Simulation summary

[HSE06+D3] C20H17ClN2O4 in P1, no. 1, under an applied pressure of 2 GPa: longest H–X distance (X = first-shell neighbor) = 1.089 Å, volume strain ε_V = -10.08 %